Simulation summary

monoclinic Mg2Ge2As3P [#5]; SevenNet-0 (machine-learned potential); formation energy: -0.30 eV/atom
monoclinic GeSn2N4 [#11]; r²SCAN+D3(BJ) (remark: doubtful: it includes the strain energy of another functional's geometry); formation energy: 0.08 eV/atom
monoclinic GeSi2N4 [#11]; MACE-MPA-0 (machine-learned potential); formation energy: -0.81 eV/atom
hexagonal Co3Ti3GeSi2 [#174]; PBEsol; formation energy: -0.79 eV/atom
rhombohedral Ga3AlO6 [#146]; PBEsol+D3(BJ) (remark: doubtful: it includes the strain energy of another functional's geometry); formation energy: -2.28 eV/atom
monoclinic W4Ti [#12]; PBE (remark: doubtful: it includes the strain energy of another functional's geometry); formation energy: -0.05 eV/atom
orthorhombic tungsten telluride; PBEsol (remark: doubtful: it includes the strain energy of another functional's geometry); formation energy: -0.12 eV/atom; vs observed: formation enthalpy = -38 kJ/mol (single crystal, 298.15 K, fluorine combustion calorimetry)
NiAs-type platinum monobismuthide; PET-OMat-S (machine-learned potential); formation energy: -0.26 eV/atom